Task: estimate the SevenNet-l3i5 (machine-learned potential) result for ScRh₃C (space group Pm3̄m) (on the lattice of ErRh3C) (remark: without LO-TO splitting).
Answer: highest-frequency Γ mode without LO–TO splitting 277 cm^-1

Task: estimate the PBEsol result for α-Zr₂N₂S (-2.4% biaxial strain in the (11-20) plane).
Answer: electron effective mass m* 0.44 m_e